Crystal & Symmetry & Case & Method & Remark & Result \\
\hline
CF3CHO adsorbate on Ir(211) & - & - & rev-vdW-DF2 & this method missed its lab check on binding energies & Gibbs adsorption energy within the harmonic approximation at 200 °C and 10 Pa -0.51 eV; Gibbs adsorption energy within the harmonic approximation at 300 °C and 10 Pa -0.23 eV; Gibbs adsorption energy within the harmonic approximation at 400 °C and 10 Pa 0.05 eV \\
gas-phase electron-impact dissociative ionization e + SiClI → SiI⁺ + Cl + 2e & - & - & r2SCAN-D4//ωB97X-D3(BJ) & not checked against measurements & thermochemical threshold at 0 K 11.63 eV \\
(0001)-oriented β-Si3N4 with 6.0 NH2 and 6.0 NH surface species per nm² & - & band of the N-H stretch of weakly hydrogen-bonded NH bonded to two Si (2 modes per cell) at the reacting site before the step N-H* + MoF6 → N-MoF5* + HF, 1.5 nm² per periodic cell & rev-vdW-DF2 & - & average bond length for the stretching mode 1.032 Å \\
an isolated pair of neutral H and Sc atoms & - & lowest electronic state found, relative to the separate atoms & scalar-relativistic r2SCAN & not checked against measurements & interaction energy at a separation of 0.6 Å 39.85 eV; interaction energy at a separation of 0.7 Å 23.79 eV; interaction energy at a separation of 0.8 Å 14.59 eV; interaction energy at a separation of 0.9 Å 8.893 eV; interaction energy at a separation of 1 Å 5.134 eV; interaction energy at a separation of 1.1 Å 2.551 eV \\
InGaZnO4 (amorphous, quench rate = 3 K/ps) & - & nearest metal to an H on metal at interstitial H (charge -1) & r2SCAN ΔSCF & not checked against measurements; a learned potential made the glass; without the cell's charged background, about 0.2 eV higher per unit of positive charge; most sites include a lasting rearrangement of the glass; most sites probably have a lower form & relative Zn 2p binding energy (Zn mean in the defect-free film set to zero), mean across the 10 sites with 3 O + 1 H coordination -0.01 eV; relative Zn 2p binding energy (Zn mean in the defect-free film set to zero), mean across the 5 sites with 4 O + 1 H coordination -0.11 eV \\
vacuum-separated ZrO2 (110) slab containing 6 cation planes and constructed from the tetragonal structure (space group P42/nmc) & - & Miller indices referred to a 3.6 × 3.6 × 5.2 Å cell, under -3% biaxial strain, clean surfaces & r2SCAN+rVV10 & not checked against measurements & energy of the corresponding bulk at the same strain with respect to unstrained monoclinic (P21/c) bulk 151.4 meV per cation \\
2H-MoS2 & P63/mmc & N replacing S (N_S), 2H polytype, at the measured lattice, charge 0, C3v symmetry, atom: the defect's N, with 3 Mo as neighbours & r2SCAN meta-GGA & - & largest eigenvalue of the on-site force-constant matrix (all other atoms held fixed) 16.5 eV/Å²; intermediate principal value of the onsite force-constant tensor Φii (all other atoms clamped) 15.3 eV/Å²; on-site force constant along the softest direction (all other atoms fixed) 14.9 eV/Å² \\
an isolated pair of neutral Mo and Hg atoms & - & lowest electronic state found, relative to the separate atoms & scalar-relativistic LDA & not checked against measurements & interaction energy at a separation of 1.5 Å 33.02 eV; interaction energy at a separation of 1.6 Å 22.28 eV; interaction energy at a separation of 1.8 Å 9.762 eV; interaction energy at a separation of 2 Å 3.899 eV; interaction energy at a separation of 2.2 Å 1.119 eV; interaction energy at a separation of 2.4 Å -0.075 eV \\
a shorted capacitor of tetragonal (P4mm) BaTiO3 (001) between Co-ended CoAl(001) electrodes & - & 16 cation planes thick, ending in TiO2 below and BaO above, CsCl-type CoAl strained to fit the film, abrupt single-domain model, polarized away from the top interface, at the interface that the polarization points away from & r2SCAN+rVV10 & not checked against measurements & out-of-plane separation Δz between the film's outermost cations and the electrode's terminating plane 2.32 Å; buckling of the first electrode layer 0.28 Å; Bader charge per unit area of the electrode half nearer the interface 0.62 e/nm²; average net Bader charge of the outermost O in the film -1.27 e; maximum protrusion of film oxygen beyond the film's outermost cations 0.26 Å \\
diamond cubic Si & Fd-3m & interstitial Sc, charge +1, spin 1, about C3v symmetry, nucleus: Si with 4 Si at 2.32 to 2.35 Å, 4.83 Å from the atom with the most spin, mean of 3 alike & r2SCAN on HSE06 geometries & the ground state is unsure & net spin within the atom's Voronoi cell 0.004 electrons \\
otherwise bare Si(001)-(2×1) with one P atom immediately beneath the site & - & reaction Cl* + H* → HCl(g) (recombinative desorption) at neighbouring atoms of two dimers in one row (Si-Cl and Si-H), in-plane supercell area 2.36 nm² & RPBE//r2SCAN+rVV10 & not checked against measurements & reaction energy with products at infinite separation 2.28 eV \\
quartz (SiO2) & P3221 & Al–N complex (Al_Si–N_O), charge 0, spin 1, about C1 symmetry, nucleus: O with 2 Si at 1.59 to 1.62 Å, 2.68 Å from the atom with the most spin & HSE06 hybrid DFT & - & isotropic hyperfine interaction with the oxygen-17 nucleus -0.79 MHz; ¹⁷O axial hyperfine parameter b with A∥ = a + 2b -3.00 MHz; oxygen-17 quadrupole coupling constant (QCC) -5.25 MHz; EFG asymmetry parameter η 0.32; net spin within the atom's Voronoi cell 0.035 electrons; spin-up minus spin-down s occupation in the atom's PAW sphere 0.001 electrons \\